Compound	Case	Theory	Remark	Binding energy to a neighboring Nb vacancy (positive = attractive) [eV]
La on Nb's site in amorphous NbN	mean over sites	RPBE on r2SCAN geometries	not checked against measurements; a learned potential made the glass; some hops differ from the host atom's; sites were chosen for an easy hop of the host's atom	0.95